DFT results

Task: estimate the r2SCAN+rVV10 result for KErTe4 (P4/nbm).
Answer: electron effective mass 0.61 m_e

Task: estimate the r2SCAN+rVV10 result for C₈H₁₅NO₆ (No. 1).
Answer: volume 8 Å³/atom